At the HSE06 level, the (100) surface of TaNb5W2 (I4/mmm) (11.4 Å film) shows a N(E) within ~0.2 eV of E_F of 0.780 states/eV per atom. According to PBEsol, a neutral Al-on-Pt antisite (AlPt) in tetragonal Pt-Ag-Cu-Al compound PtAgCuAl9 (P4mm) (calculated in a cell of 48 atoms) has a N(E) within ~0.4 eV of E_F of 0.297 states/eV per atom.